Calculations on NaLiTa2O6 (R3) (-1% biaxial strain in the (10-10) plane) with PBE yield an atomic volume of 12 Å³ per atom.